First-principles data

When the (211) surface of ThSiC2 in I-42d is calculated with DFT-r2SCAN (remark: may be polar), the surface energy is 1.49 J/m2.

We ran r²SCAN+rVV10 on the (10-15) surface of W2TeSe3 in P-6m2 (remark: may be polar) and found that its surface energy is 1.06 J/m2.

When the (011) surface of Na$_2$S$_2$O$_7$ in No. 2 is calculated with DFT-r2SCAN, the surface energy is 0.21 J/m2.

When the (011) surface of CsAgTe in No. 51 is calculated with DFT-r2SCAN, the surface energy is 0.18 J/m2.

We ran DFT-r2SCAN on the (010) surface of LuHfTaN$_4$ in No. 4 and found that its surface energy is 1.70 J/m2.

When the (10-11) surface of Y$_2$ReIr$_3$ in No. 166 is calculated with DFT-r2SCAN, the surface energy is 2.08 J/m2.

When the (0001) surface of TiSeS in No. 164 is calculated with r²SCAN+D4, the surface energy is 0.14 J/m2.

We ran DFT-r2SCAN on the (001) surface of Cs$_2$PdAuI$_5$ in No. 123 (remark: perhaps lowered by a distortion) and found that its surface energy is 0.06 J/m2.

When the (011) surface of Mn$_3$B in No. 63 is calculated with DFT-r2SCAN, the surface energy is 2.39 J/m2.

When the (30-31) surface of KCu$_2$Au$_3$ in No. 191 is calculated with r²SCAN+rVV10, the surface energy is 1.04 J/m2.

When the (041) surface of CuAu$_2$Hg$_2$ in No. 65 is calculated with DFT-r2SCAN (remark: perhaps lowered by a distortion), the surface energy is 0.63 J/m2.

When the (110) surface of pyrochlore Ca$_2$Sb$_2$O$_7$ is calculated with DFT-r2SCAN (remark: may be polar), the surface energy is 1.71 J/m2.

We ran DFT-r2SCAN on the (11-20) surface of YSc$_2$ in No. 191 and found that its surface energy is 1.21 J/m2.

We ran DFT-r2SCAN on the (010) surface of FeAlB in No. 63 and found that its surface energy is 1.11 J/m2.

When the (01-15) surface of CdAlO2 in R-3m is calculated with r²SCAN+U, the surface energy is 0.39 J/m2.

We ran DFT-r2SCAN on the (212) surface of MnGa$_2$ in No. 2 and found that its surface energy is 1.00 J/m2.